First-principles data

Formula	Space group	System	Theory	Remark	Result	expt.
α-cristobalite SiO2(101) with 4.9 single silanols per nm²	-	band of the O-H stretch of hydrogen-bonded OH bonded to Si (the 2nd highest in wavenumber of 3 such; one mode per cell) at the reacting site after the step O-H* + Si(nPr)(OMe)3 → O-Si(nPr)(OMe)2* + MeOH, 1.6 nm² cell	PBEsol	the product may have lower forms	mean length of the bonds involved in the stretch 0.990 Å	-
amorphous SiOCN with 11% H (modelled as Si40O40N18C10H14)	-	reaction Si-N + H2O → Si-OH + H-N of one molecule with one Si-N bond, at one 1.75 Å bond picked for a low product, with the attacked Si bonded to 2 O and 2 N, and the leaving N to 3 Si at angles of 125° and 126° to the bond	PBE0-D3(BJ) on r2SCAN+rVV10 geometries	the glass is a bond-switching model	computed supercell bandgap at the Γ point prior to insertion of the molecule 6.04 eV; computed Γ–Γ gap of the periodic cell at the reactant-complex geometry 6.07 eV; computed HOMO–LUMO gap of the transition-state cell at Γ 6.15 eV; computed supercell band gap at Γ in the product state 6.00 eV	-
diamond-cubic Ge	-	substitutional chromium (Cr_Ge), total magnetization (μB): 2 for q = 0, 3 for q = -1	HISS	may be a broken-symmetry spin state; this method missed its lab check	acceptor ionization energy (0/1-) 0.45 eV; (0/1-) acceptor level below the conduction band 0.61 eV	Ge (Fd-3m): defect level above the valence band 0.12 eV (for Cr, 300 K, acceptor)
monoclinic HfO2	P21/c	interstitial boron atom (B_i), charge state -1, C1 symmetry	r²SCAN	-	d(B–O) at the defect 1.404 Å; net spin magnetic moment 0 Bohr magnetons	-
bare Si(100) p(2×2) surface with tilted dimers	-	surface Si atom (bonded to 3 Si, and to F of the adsorbate; 0.4 Å below the adsorbate-free surface's top heavy atom) beside intact adsorbed TaF5, surface coverage 0.85 nm⁻²	r2SCAN on r2SCAN+rVV10 geometries	partly dissociated, with a bond stretched by over 18%	atoms-in-molecules (AIM) charge on Si in the ground state 0.45 e; Bader atomic charge q(Si) in the core-hole final state, hole charge counted -0.41 e	-
ZnO(10-10) (wurtzite, P6_3mc, bare surface)	-	reaction Zn* + Al(C2H5)3(g) → [1 Al in Zn's place, with 1 C2H5 adsorbed]* + Zn(C2H5)2(g) at a top Zn atom (originally bonded to 3 O), 1.34 nm² supercell	rev-vdW-DF2//r2SCAN+rVV10	not checked against measurements	energy change of the conversion reaction -2.82 eV	-
Y on the Hf sublattice paired with a missing O atom at the 180° ferroelectric domain wall on (010) in polar orthorhombic (Pca2₁) HfO2	-	tetragonal distortion in antiphase across a Pbca-like boundary, polar layers not offset, net charge +1, pair at nonpolar parent coordinates (0, 0, 0) and (-0.25, -0.25, -0.25), O site of coordination number 3, 53 Å² of boundary per pair, boundary motion with O traversing the cation plane	r2SCAN+rVV10	not checked against measurements; a well on the path isn't counted; uncorrected for its images' field, which can attract the wall	overall barrier to wall passage through the defect, lower-barrier direction 0.928 eV; overall activation energy for the domain wall to cross the defect, harder direction 1.609 eV	-
wurtzite BeO	-	vacancy–vacancy complex (V_O–V_Be), most stable configuration of each charge state	HSE06	not checked against measurements	acceptor ionization energy (0/1-) 5.49 eV; pressure dependence of the (0/-1) level above EV, d(ET − EV)/dP -14 meV/GPa; d[EC − ε(0/-1)]/dP 64 meV/GPa	-
a-InGaZnO4 with a surface OH coverage of 6.9 per nm²	-	reaction [C4H9S]* + Hf(NMe2)4 → NMe2* + [C4H9S]Hf(NMe2)3 (Hf(NMe2)4 = tetrakis(dimethylamido)hafnium) at a full inhibitor layer of butanethiol (bound by BuSH + OH* → C4H9S* + H2O; 5.2 per nm²), less one molecule per cell,, at a gas pressure of 10 Pa, in a 1.16 nm² simulation cell	transition-state theory on HSE06-D3(BJ)//r2SCAN+rVV10	not checked against measurements; from a constrained structure, not a true saddle; one patch of a glass that a learned potential made; the slab has a lower form; with estimated vibrations	log10 of the rate constant from the adsorbed state in s⁻¹ at 250 °C -6.6	-
amorphous In-Ga-Zn oxide (In:Ga:Zn = 4:1:1)	-	O atom (neighbours Ga at 1.85 Å (which has 3 O), Zn at 2.04 Å (4 O), Ga at 2.09 Å (5 O), In at 2.21 Å (5 O); 2.8 Å from the defect) at an O vacancy (charge +1; the missing O was bonded to 1 In, 1 Ga and 2 Zn; nearest metals Ga at 1.7 Å, Zn at 2.3 Å, In at 2.4 Å, Zn at 2.5 Å and Zn at 3.3 Å)	r²SCAN	not checked against measurements; a learned potential made the glass; it may ionize in a larger cell; this form is never the stable one in HSE06	¹⁷O a_iso -44.7 MHz; smallest-magnitude principal component of the oxygen-17 hyperfine interaction -35.6 MHz; ¹⁷O hyperfine coupling Ayy (intermediate-magnitude principal value) -35.7 MHz; ¹⁷O hyperfine principal value (largest in magnitude) -62.7 MHz	-
bixbyite In2O3	Ia-3	substitutional chlorine impurity at the oxygen site (Cl_O), charge state +1	r²SCAN	-	d(Cl–In) to the closest In atom 2.41 Å; spring constant for stretching between chlorine and the closest indium atom 7.7 eV/Å²; interatomic distance r_Cl–In (2nd nearest In) 2.50 Å; bond-stretching force constant between chlorine and its 2nd closest indium atom 5.0 eV/Å²; 3rd shortest Cl–In interatomic distance 2.53 Å; spring constant for stretching between chlorine and the 3rd closest indium atom 4.4 eV/Å²	-
reaction H2O + SnH3(GeH3) → GeH3(OH) + SnH4 in aqueous solution	-	un-ionized molecules at 1 M in pure water, without explicit solvation	PBE0-D3(BJ)/SMD//B3LYP-D4	checked against only a few measurements	ΔrG(25 °C) 28.8 kJ/mol	-
amorphous TiO2	-	reaction Ti-O + H2 → Ti-H + H-O of one molecule with one Ti-O bond, at one 1.83 Å bond picked for a low transition state, with the attacked Ti bonded to 6 O, and the leaving O to 2 Ti at an angle of 146° to the bond, in the product	r2SCAN+rVV10	a learned potential made the glass; other bonds change too; reducing the cations instead may be far more favourable; the attacked bond doesn't fully break	internuclear distance r between the attacked titanium and the leaving oxygen 1.99 Å; internuclear distance r between the target titanium and the molecule's hydrogen atom that attacks it 1.88 Å; interatomic distance between the reacting molecule's attacking H and the migrating H 2.70 Å; d(O_leaving–H_transferred) 1.02 Å	-
bare Ru(0001) surface	-	reaction Hf(NMe2)4 → Hf(NMe2)3* + NMe2* (Hf(NMe2)4 = tetrakis(dimethylamido)hafnium) at a full inhibitor layer of benzaldehyde (bound by benzaldehyde → C7H5O* + ½ H2; 2.5 per nm²), at a gas pressure of 10 Pa, in a 1.57 nm² simulation cell	transition-state theory on r2SCAN+rVV10	not checked against measurements; an unconfirmed saddle; the inhibitors move aside, over an unknown barrier; the product can fall back, so it assumes a further step that takes 1 s; with estimated vibrations	log10 of the net rate per site in s⁻¹ at 150 °C, ignoring competing reactions -19.8; log10 of the net rate per site in s⁻¹ at 250 °C, ignoring competing reactions -18.3; log10 of the net rate per site in s⁻¹ at 350 °C, ignoring competing reactions -18.5	-
elementary step MoCl5* → MoCl4* + Cl* on H-covered Mo(110) with 5.3 preadsorbed H atoms per nm²	-	supercell area of 1.12 nm²	RPBE//rev-vdW-DF2	further bonds break past the saddle; the top lies below the separated reactants or products	energy of the activated complex relative to the reactant in the gas phase -4.14 eV	-
anti-aligned PtS2 bilayer in the AbC AcB registry	-	-4% equibiaxial strain, bottom-up stacking notation, uppercase anions	rev-vdW-DF2 with spin-orbit coupling	not checked against measurements	computed Eg 1.0 eV	-